DFT results

Mn3Ag3O4 [R-3m] by hybrid DFT (HSE06) (remark: not the ground state) -> E_f -0.59 eV atom⁻¹
Mg3WP3 [Cmcm] by hybrid DFT (HSE06) -> E_f -0.14 eV atom⁻¹
Zr2CSn MAX phase by SevenNet-0 (machine-learned potential) -> E_f -0.81 eV atom⁻¹
Ti4NiPd [Cmmm] by DFT (LDA) (remark: doubtful: it includes the strain energy of another functional's geometry) -> E_f -0.36 eV atom⁻¹
AlSbSiS [P3m1] by r2SCAN+D3(BJ) -> E_f -0.41 eV atom⁻¹
NaYRuH6 [F-43m] by N12 -> E_f -0.37 eV atom⁻¹
Al3Pt [Pm-3m] by DFT-PBEsol -> E_f -0.47 eV atom⁻¹
RaZrO3 [Pm-3m] by r2SCAN+D3(BJ)-ATM -> E_f -3.57 eV atom⁻¹
BaCa3O4 [Pm-3m] by DFT (r2SCAN) -> E_f -2.92 eV atom⁻¹
MgRhCu2 [I4/mmm] by DFT (r2SCAN) -> E_f -0.13 eV atom⁻¹
HfTi2SiC4 [P3m1] by BEEF-vdW -> E_f -0.21 eV atom⁻¹
Fe3GaZn2 [P6/mmm] by hybrid DFT (HSE06) (remark: not the ground state) -> E_f 0.14 eV atom⁻¹
MgCd2SbClI2 [Pm] by hybrid DFT (HSE06) -> E_f -0.79 eV atom⁻¹
BaSrW2O8 [I-4] by optPBE-vdW -> E_f -2.90 eV atom⁻¹
YTlGeCl6 [P312] by hybrid DFT (HSE06) -> E_f -1.62 eV atom⁻¹
LiHg2AlSe4 [I-4] by AM05 (remark: doubtful: it includes the strain energy of another functional's geometry) -> E_f -0.62 eV atom⁻¹
Ti5Rh3 [Im-3m] by hybrid DFT (HSE06) (remark: doubtful: it includes the strain energy of another functional's geometry) -> E_f -0.71 eV atom⁻¹
CdY3N [Pmmm] by PET-OMat-S (machine-learned potential) -> E_f -0.81 eV atom⁻¹
BaSrCd4N4 [C2/m] by PET-OMAD-S (machine-learned potential) -> E_f -0.04 eV atom⁻¹
Na2Te5 [C2/m] by DFT-PBEsol -> E_f -0.36 eV atom⁻¹
MgNbGa2 [P4/mmm] by DFT (r2SCAN) -> E_f -0.21 eV atom⁻¹
Sc3AsS2 [P-3m1] by BEEF-vdW -> E_f -1.72 eV atom⁻¹
Sc7GaN8 [P4/mmm] by PET-OMAD-S (machine-learned potential) -> E_f -1.84 eV atom⁻¹
KBrCl2 [R-3m] by DFT (r2SCAN) -> E_f -1.22 eV atom⁻¹
In2Al5As6Sb [R3m] by MACE-MPA-0+D3(BJ) (machine-learned potential) -> E_f -0.27 eV atom⁻¹
TaNO [C2/m] by DFT-PBEsol -> E_f -1.97 eV atom⁻¹
CdHgSe2 [P3m1] by SevenNet-l3i5 (machine-learned potential) -> E_f -0.41 eV atom⁻¹
Zr6Ti4CuAg [I4/mmm] by DFT (LDA) (remark: doubtful: it includes the strain energy of another functional's geometry) -> E_f 0.02 eV atom⁻¹
Ti3Pt4 [I4/mmm] by DFT (r2SCAN) -> E_f -0.90 eV atom⁻¹
LaCu2InO4 [P-3m1] by SevenNet-0 (machine-learned potential) -> E_f -1.70 eV atom⁻¹
Rb6Au2IBr3 [C2] by DFT (LDA) (remark: doubtful: it includes the strain energy of another functional's geometry) -> E_f -1.32 eV atom⁻¹
Ir2Ni4In2BC [I4/mmm] by r2SCAN+rVV10 -> E_f -0.10 eV atom⁻¹